baddeleyite-type TiO₂(001), slab thickness = 10.0 Å by WC (remark: doubtful: it includes the strain energy of another functional's geometry) → surface energy per unit area 0.99 J m⁻² [lab value: TiO2 (rutile, P42/mnm): mean surface energy = 2.2 J/m² (anhydrous surface)]